First-principles data

crystal & symmetry & system & functional & remark & mean electron mass [electron masses] \\
\hline
1T-HfS2 & P-3m1 & 2D form, number of layers: 2 & PBE+D3(BJ) & - & 0.43 \\
CsO6Rb5 & Imm2 & - & PBE+D3(BJ) & - & 0.66 \\
Ga3In9SSe9Te2 & P31m & - & PBE+D3(BJ) & doubtful: the gap is so narrow that the bands may be inverted & 0.07 \\
ordered In0.75Ga0.25Se & Pm & 2D form, 1L nanosheet & r²SCAN+D4 & - & 0.20 \\
Cu4Li3NaO4 & Imm2 & - & PBEsol & - & 0.65 \\
Ge2Si21Sn & Cmm2 & - & PBE & doubtful: the gap is so narrow that the bands may be inverted & 0.20 \\
2H-WTe2 & P63/mmc & sheet, 4 layers & MS2 & - & 0.43 \\
BiO4Sc3Se2 & Amm2 & - & PBE & - & 0.77 \\
Al4GeO8 & C2/m & - & PBEsol & - & 0.41 \\
RbAuI2Br & P-1 & - & PBEsol & doubtful: the gap is so narrow that the bands may be inverted & 0.12 \\
AsGa2In4P5 & Cm & - & LDA & - & 0.05 \\
BiSbSeTe2 & Pm & - & PBE & - & 0.14 \\
InGa2Al2As5 & R3m & - & PBE & doubtful: the gap is so narrow that the bands may be inverted & 0.03 \\
PtS4Se4Sn2Zr & - & 2D form & PBE & - & 0.40 \\
In3SSe2 & Cm & 2D form, number of layers: 2 & PBE+D3(BJ) & - & 0.17 \\
CGe3Si3Sn & Cm & - & vdW-DF & - & 0.27 \\
Pb5SSe2Te2 & R3m & - & PBEsol & - & 0.12 \\
ordered Sb2Se1.5Te1.5 & Pm & 2D form, 1L nanosheet & r²SCAN+D4 & - & 0.15 \\
O4SbV & P4/nbm & - & PBEsol & doubtful: the gap is so narrow that the bands may be inverted & 0.73 \\
ordered W0.5Mo0.5Se2 & C2/m & 2D form, 1L nanosheet & r²SCAN+D3(BJ) & - & 0.43 \\
CrLa4O12W & Amm2 & - & optB88-vdW & doubtful & 2.36 \\
Sn2SSe & Amm2 & sheet, 1 layer & LDA & - & 0.13 \\
AlBiLaO6Sc & R3 & - & PBE & - & 1.17 \\
HfO14SnTi2Y4 & C2/m & - & PBEsol & - & 1.46 \\